Computed values

With r2SCAN + spin-orbit coupling, we obtain for V2Pt9Al (P4/mmm) a m<sub>orb</sub>(V) for M ∥ a of 0.034 Bohr magnetons. With r2SCAN + spin-orbit coupling, we obtain for MnPt6Cu (Fm-3m) a Mn orbital moment for magnetization along the c axis of 0.031 Bohr magnetons, a Pt orbital moment for magnetization along the c axis of 0.000 Bohr magnetons and a m<sub>orb</sub>(Mn) for M ∥ a of 0.036 Bohr magnetons. Calculations on Mn<sub>2</sub>Au (I4/mmm, no. 139) with r2SCAN + spin-orbit coupling yield a Mn orbital moment for magnetization along the c axis of 0.007 Bohr magnetons and a m<sub>orb</sub>(Mn) for M ∥ a of -0.004 Bohr magnetons. With r2SCAN + spin-orbit coupling, we obtain for NbFeIrGa (F-43m) a Fe orbital moment for magnetization along the c axis of 0.043 Bohr magnetons, an Ir orbital moment for magnetization along the c axis of 0.026 Bohr magnetons, a m<sub>orb</sub>(Fe) for M ∥ a of 0.032 Bohr magnetons and a m<sub>orb</sub>(Ir) for M ∥ a of 0.006 Bohr magnetons.